Simulation summary

Crystal; System; Method; Remark; Result
amorphous 2:1:1 indium-gallium-zinc oxide; "O atom (neighbours In at 2.01 Å (which has 5 O), In at 2.12 Å (4 O), In at 2.15 Å (6 O); 3.02 Å from the defect) at an O vacancy (charge 0; the missing O was bonded to 3 In and 1 Ga; nearest metals In at 1.8 Å, Ga at 1.9 Å, In at 2.6 Å, In at 3.4 Å and In at 3.6 Å)"; r2SCAN with a full core hole; "such values missed their lab check; a learned potential made the glass"; "shift of the onset of the O K-edge absorption (relative to the same atom without the defect) -0.71 eV; shift of the centroid of the O K-edge absorption (relative to the same atom without the defect) 0.04 eV"
substitutional fluorine impurity (F_O) in an amorphous oxide of Ga and Zn in the atomic ratio 5:1; -; HISS; "a learned potential made the glass; not checked against measurements"; standard deviation over sites of the transition level (+1/-1) 0.27 eV